Simulation summary

## amorphous multicomponent oxide with In, Ga and Zn cations in a mole ratio of 2:2:1, Ga atom (neighbours O at 1.88, 1.92, 1.92, 1.96 and 1.98 Å; nearest metal Zn at 3.15 Å), defect-free, melt-quenched sample 3
LAK ΔSCF on r2SCAN geometries results
remark: not checked against measurements; a learned potential made the glass
EB(Ga 2p) − ⟨EB(Ga 2p, defect-free film)⟩: -0.11 eV

## bixbyite In2O3 (Ia-3), interstitial Ge, in the lowest form on its migration path
HSE06 results
remark: a rival form or path lies close; not checked against measurements
relaxation volume in charge state +2 with the Fermi level at the valence band maximum: 16.8 Å3
trace of the relaxation volume tensor for q = +2, EF at the CBM: 28.7 Å3

## a-SiO2 with an OH site density of 4.1 sites/nm², reaction [C6H4N3]* + HfCl4 → Cl* + [C6H4N3]HfCl3 at a full inhibitor layer of benzotriazole (bound by benzotriazole + OH* → C6H4N3* + H2O; 2.1 per nm²), less one molecule per cell,, supercell area 1.45 nm², p_gas = 10 Pa
transition-state theory on rev-vdW-DF2//r2SCAN+rVV10 results
remark: not checked against measurements; an unconfirmed saddle; one patch of a glass that a learned potential made; the reference layer relaxed to a lower form; the slab has a lower form; with estimated vibrations
common logarithm of the forward reaction rate coefficient (per second, from the adsorbed state) at 250 °C: -3.3

## clean copper (111) surface, reaction SiH2(NEt2)2 → SiH(NEt2)2* + H* (SiH2(NEt2)2 = bis(diethylamino)silane), supercell area 1.48 nm², p_gas = 10 Pa
transition-state theory on optB88-vdW//r2SCAN+rVV10 results
remark: r2SCAN+rVV10 missed its lab check on sticking probabilities
Arrhenius parameter Ea for the rate constant from the adsorbed state at 250 °C: 0.08 eV
common logarithm of the forward reaction rate coefficient (per second, from the adsorbed state) at 250 °C: 12.6
lg(k_rev/s⁻¹), T = 250 °C: 9.5
log10 γ (γ = reaction probability per collision) at 250 °C: 0.0